formula & functional & remark & result \\
\hline
SrMg2N2 (10-11) deposited on hexagonal BN (0001) & r2SCAN+rVV10 & - & work of separation 0.342 J/m²; shortest distance across 2.82 Å; interface dipole 0.522 eV \\
P6/mmm TaB2(10-11) on P63/mmc WSe2(0001) & r2SCAN+rVV10 & this method failed a lab check: work of separation & work of separation 0.609 J/m² \\
CuAu(101) on CaF2(111) (fluorite structure) & r2SCAN+rVV10 & this method failed a lab check: a work of adhesion's change between two substrates & work of separation 0.430 J/m²; work of adhesion (at most twice the metal's surface energy) 0.433 J/m²; contact angle 134 degrees \\
F-43m GaN(110) on Imma Zn2SnO4(100) [spinel (110)] & r2SCAN+rVV10 & - & work of separation 1.98 J/m²; shortest distance across 1.86 Å; interface dipole -0.669 eV \\
rhombohedral BaTiO3 (11-20) deposited on CdZnTe2 (100) [zincblende (110)] & r2SCAN+rVV10 & - & work of separation 0.622 J/m²; shortest distance across 1.92 Å; interface dipole -0.555 eV \\
Be (0001) deposited on ZnCN2 (110), lattice match 2 & r2SCAN+rVV10 & this method failed a lab check: work of separation & work of separation 0.661 J/m² \\
Pt(111) on BiOCl(001) (matlockite structure) & r2SCAN+rVV10 & this method failed a lab check: a work of adhesion's change between two substrates & work of separation 0.490 J/m²; work of adhesion (at most twice the metal's surface energy) 0.487 J/m² \\
Fm-3m Al(100) on Fm-3m NaCl(100) & r2SCAN+rVV10 & this method failed a lab check: work of separation & work of separation 0.250 J/m² \\
Cu2SnTe3 (010) deposited on Cu (111), lattice match 3 & r2SCAN+rVV10 & - & work of separation 1.33 J/m²; shortest distance across 2.48 Å; contact potential -0.320 eV \\
Na (110) deposited on hexagonal MoS2 (0001) & r2SCAN+rVV10 & this method failed a lab check: work of separation & work of separation 0.755 J/m² \\
Ga2AsP (100) [zincblende (110)] deposited on BaCu4S3 (011) & r2SCAN+rVV10 & - & work of separation 0.814 J/m²; shortest distance across 2.15 Å; interface dipole 0.876 eV \\
hexagonal C (0001) deposited on WSi2 (101) & r2SCAN+rVV10 & - & work of separation 0.397 J/m²; shortest distance across 3.39 Å; contact potential -1.00 eV \\